Computed values

compound; case; method; remark; result
one Se atom on an unsupported h-BN monolayer with a 21.8° misorientation tilt boundary of five- and seven-membered rings bearing N–N bonds; transition state for passage through the defect, whose two faces differ after relaxation, one taken as the upper; r²SCAN+rVV10; bonds of the sheet break open; "ΔE_def of the membrane 9.25 eV; total magnetic moment μ_tot (spin contribution) 0.00 Bohr magnetons"
one Cd atom on free-standing monolayer 1H-MoSe2 with a vacancy of one Mo and three of its Se neighbours (cut from the upper face); at the transition state for passing through; r²SCAN+rVV10; -; energy penalty for distorting the sheet 1.26 eV
one tantalum atom on an unsupported 1H-MoSe2 monolayer with two neighbouring columns of selenium removed; transition state for permeation through the layer; r²SCAN+rVV10; -; energy penalty for distorting the sheet 1.86 eV
Ga single atom on a free-standing 1H-WSe2 monolayer with a single O-for-Se substitution in the top Se layer; transition state for permeation through the layer; r²SCAN+rVV10; -; energy penalty for distorting the sheet 5.64 eV